First-principles data

[mBEEF] rhombohedral bismuth ferrite, Ta_{Bi}, 1/8 substitution: net spin magnetisation per cell = 2 μ_B, largest single-site spin moment (m_max) = 3.994 μ_B
[DFT-PBEsol] SrNi2As2O8 (R-3), neutral Ni vacancy, 52-atom cell: net spin magnetisation per cell = 12.02 μ_B, largest single-site spin moment (m_max) = 1.499 μ_B
[r2SCAN+D3(BJ)-ATM] CaC2N2S2 (C2/c), Y substituting for Ca, 12.5% Y: net spin magnetisation per cell = 1 μ_B, largest single-site spin moment (m_max) = 0.174 μ_B
[DFT-PBEsol] scheelite-type BaMoO4 (I41/a), Ni substituting for Mo, 1 in 4: net spin magnetisation per cell = 4 μ_B, largest single-site spin moment (m_max) = 1.467 μ_B
[GAM] ordered Mg0.5Zn0.5S (P-4m2), neutral Va_{Zn}, biaxially strained by +1.5% in the (001) plane, cell of 32 atoms: net spin magnetisation per cell = 2 μ_B, largest single-site spin moment (m_max) = 0.251 μ_B
[GAM] ordered ZnSe0.5Te0.5 (P3m1), Bi_{Te} (site 4 of 4), 1/12 substitution (remark: doubtful: the moment doesn't fit the electron count, so bands are partly filled on this k-mesh): net spin magnetisation per cell = 0.556 μ_B, largest single-site spin moment (m_max) = 0.125 μ_B
[mTASK] SrHgAs2O7 (P-1), Ag_{Hg}, 1/4 substitution: net spin magnetisation per cell = 0.998 μ_B, largest single-site spin moment (m_max) = 0.507 μ_B
[hybrid DFT (HSE06)] Cs2MnF5 (P4/mmm), Cd substituting for Mn, 1 in 4 (remark: not the ground state): net spin magnetisation per cell = 11 μ_B, largest single-site spin moment (m_max) = 3.691 μ_B
[WC] BaPdNiO4 (Imma), Sr substituting for Ba, 1 in 4: net spin magnetisation per cell = 7.988 μ_B, largest single-site spin moment (m_max) = 1.467 μ_B
[DFT-PBEsol] potassium magnesium chloride (KMgCl3) (P4/mbm), Te_{Cl} (4-fold site), 1/24 substitution: net spin magnetisation per cell = 1 μ_B, largest single-site spin moment (m_max) = 0.495 μ_B
[DFT-PBEsol] Mg3Al2Se6 (R3), neutral Al_{Mg}, simulation box of 33 atoms (remark: doubtful): net spin magnetisation per cell = 0.003 μ_B, largest single-site spin moment (m_max) = 0.000 μ_B
[MS-PBEl] tantalum tetratelluride (TaTe4) (C2/c), Mn_{Ta}, 1/6 substitution (remark: doubtful: the moment doesn't fit the electron count, so bands are partly filled on this k-mesh): net spin magnetisation per cell = 3.745 μ_B, largest single-site spin moment (m_max) = 3.808 μ_B